Simulation summary

| formula | space group | system | method | resistivity times mean free path, ρλ (along c) [10⁻¹⁶ Ω m²] |
|---|---|---|---|---|
| Pt₃Ge₂ | P-3m1, no. 164 | on the lattice of Rh3Ge2 | DFT (r2SCAN) | 8.514 |
| Ti₂IrSi₃ | P4/mmm, no. 123 | on the lattice of Ru2IrSi3 | DFT (PBEsol) | 14.27 |
| LaRh₂Zn₃ | P6/mmm, no. 191 | - | DFT (r2SCAN) | 8.887 |
| HfTaAu | P4/nmm, no. 129 | - | DFT (r2SCAN) | 24.38 |
| CdZnGaAl2 | I4mm | - | DFT (PBEsol) | 26.17 |
| AgInSn | P4₂/mmc, no. 131 | - | DFT (PBEsol) | 11.38 |
| Hf₂PdAl₃ | R-3m, no. 166 | on the lattice of Hf2NiAl3 | DFT (r2SCAN) | 11.47 |
| LaMg₂Si₂ | I4/mmm, no. 139 | - | DFT (r2SCAN) | 7.769 |
| NbRuSi | P4/nmm | on the lattice of NbCoSi | DFT (r2SCAN) | 19.60 |
| LaGeAl3 | I4mm | - | DFT (r2SCAN) | 13.72 |
| Hf₂TaC₂ | R-3m, no. 166 | on the lattice of Hf2ZrC2 | DFT (r2SCAN) | 15.36 |
| Ti₄CuAg | P4/mmm, no. 123 | - | DFT (PBEsol) | 19.95 |